wurtzite ZnO, Na at the Zn position next to Li in an interstitial position, charge state 0, Cs symmetry by r2SCAN meta-GGA (remark: the structure may be metastable in r2SCAN) -> mean distance from Li to 2 O neighbours (for the defect's Li) 1.861 Å, net spin moment 0 μB